Calculated properties

formula, space group, method, r²SCAN energy gap without spin-orbit interaction [eV]
Rb2GeOSe2, C2/m, r2SCAN, 2.74
K2CuAsCl6, "C2, monoclinic", r2SCAN, 1.19
Rb2BaAs2O6, C2/m, r2SCAN, 4.28
PdH2Br6, "C2/c, monoclinic", r2SCAN, 1.02
CaZr(AsO4)2, C2/m, r2SCAN, 3.73
LiAgS, Cmme, r2SCAN, 2.12
Ag2PbHgCl6 (silver lead mercury chloride), "R3, rhombohedral", r2SCAN, 2.03
TeOF2, "P2_1, monoclinic", r2SCAN, 4.87
SrMg3SnN4 (strontium magnesium tin nitride), "Cm, monoclinic", r2SCAN, 1.40
TlAlOS, Pca21, r2SCAN, 1.74
yttrium sesquiselenide, "C2/m, monoclinic", r2SCAN, 1.58
CsAlGeO4, "Imm2, orthorhombic", r2SCAN, 4.56
zirconium molybdate, "P-3m1, trigonal", r2SCAN, 3.62
SrSeO3, P1, r2SCAN, 4.80
La3BS6, "Cmc2_1, orthorhombic", r2SCAN, 2.20
PbZnVO4(OH), Pnma, r2SCAN, 3.14